DFT results

When orthorhombic TiV₃Pt₈ [Amm2] is calculated with DFT (r2SCAN), the maximum local moment m_max is 1.16 Bohr magnetons, the magnetization is 0.00 T, the magnitude of the spin polarisation of the Fermi-level density of states is 0.00 % and the energy advantage of parallel spin alignment over the best alternative arrangement is -21 meV per magnetic atom.